MS2 run on SrHg (Pm-3m), on the lattice of CaHg finished: electronic DOS in a window of about ±0.2 eV centered on the Fermi energy = 0.569 states/eV per atom, average band velocity magnitude at E_F = 6.911 10⁵ m/s
LDA run on Na4VO4 (I-4) finished: electronic DOS in a window of about ±0.2 eV centered on the Fermi energy = 0.205 states/eV per atom
r²SCAN run on InTe (Fm-3m), +0.5% biaxial strain in the (001) plane finished: electronic DOS in a window of about ±0.2 eV centered on the Fermi energy = 0.472 states/eV per atom, E_strained − E_unstrained = 0.340 meV per atom, half-trace of the in-plane stress tensor (compression negative) = 0.309 GPa
PBE run on tetragonal tungsten silicide, -1.5% (001) biaxial strain finished: electronic DOS in a window of about ±0.2 eV centered on the Fermi energy = 0.101 states/eV per atom, E_strained − E_unstrained = 9.859 meV per atom, half-trace of the in-plane stress tensor (compression negative) = -7.884 GPa
r²SCAN run on strontium iron niobate (Sr2FeNbO6) (P4/mmm), +1.5% (110) biaxial strain finished: electronic DOS in a window of about ±0.2 eV centered on the Fermi energy = 0.146 states/eV per atom, spin polarization near E_F = -55.20 %, largest on-site spin moment = 4.016 μB, E_strained − E_unstrained = 4.927 meV per atom, half-trace of the in-plane stress tensor (compression negative) = 4.314 GPa
revPBE run on NiCo2Si6 (P-3m1) finished: electronic DOS in a window of about ±0.2 eV centered on the Fermi energy = 0.232 states/eV per atom
PBEsol run on Nb2Ti2ZrN5 (R3m) finished: electronic DOS in a window of about ±0.2 eV centered on the Fermi energy = 0.396 states/eV per atom
PBEsol run on Ni3PdGe2Si2 (Pm), (100) plane strained biaxially by +2.4%, remaining dimensions unchanged finished: electronic DOS in a window of about ±0.2 eV centered on the Fermi energy = 0.312 states/eV per atom, half-trace of the in-plane stress tensor (compression negative) = 7.572 GPa